Simulation summary

a-SiO2 surface at a coverage of 4.1 OH/nm², band of the symmetric Hf-O stretch of OH bonded to Hf (mixed with the motion of the slab's own bonds; one mode per cell) at the reacting site before the step O-H* + O-Hf(OH)3* → (O)2Hf(OH)2* + H2O (earlier: HfCl4 binds at O-H and loses Cl as HCl, then H2O replaces the grafted group's Cl with OH, releasing HCl (three times)), 1.5 nm² cell by r2SCAN+rVV10 (remark: not checked against measurements; one small patch, and a learned potential made the glass; less sure, as it couples to atoms that were held) → infrared intensity (per cell, field normal to the surface) 0.6 km/mol